| formula | system | method | remark | core-level Cu 2p3/2 binding energy (from the Fermi level, calibrated to one measured line) [eV] | core-level Cu 2p3/2 binding-energy shift (relative to the substrate's own line) [eV] | initial-state part of the Cu 2p3/2 shift (relative to the substrate's own line) [eV] | final-state (screening) part of the Cu 2p3/2 shift (relative to the substrate's own line) [eV] |
|---|---|---|---|---|---|---|---|
| clean Cu(111) | surface Cu atom (bonded to 9 Cu, and to N of the adsorbate; 0.3 Å above the adsorbate-free surface's top heavy atom; Cu-Cu 2.53 to 2.67 Å, Cu-adsorbate N 2.10 Å; one of 2 alike) beside intact adsorbed W(NtBu)2(NMe2)2, adsorbed at an areal density of 0.67/nm² | r²SCAN ΔSCF on r²SCAN+rVV10 geometries | its lab check passed, but had no case like this | 932.69 | -0.12 | 0.04 | -0.16 |